Q: What does PBEsol give for orthorhombic MgIrRuMnC (Pmmm) (remark: not the ground state)?
A: The longitudinal speed of sound in a polycrystal is 5.976 km/s, the transverse speed of sound in a polycrystal is 3.450 km/s and the elastic Debye temperature is 490.6 K.

Task: estimate the r2SCAN result for orthorhombic AgCu2Al3In (Amm2).
Answer: lattice constant a 4.025 Å, lattice constant b 4.038 Å, lattice constant c 27.37 Å, density 6.432 g/cm³ and mean distance to the nearest neighbour 2.668 Å

Q: What does r2SCAN give for monoclinic Ta2CoMo6 (C2/m)?
A: The magnetic moment is 0.25 μB/atom.

Q: What does PBEsol give for orthorhombic BaPbSn2O6 (Amm2) (-1% biaxial strain in the (001) plane)?
A: The volume is 13.7 Å³/atom.